Computed values

With PBEsol, we obtain for a sheet of Hf2S3Se a computed widest gap in the density of states around E$_F$ of 0.784 eV and a computed HOMO-LUMO gap of 0.784 eV.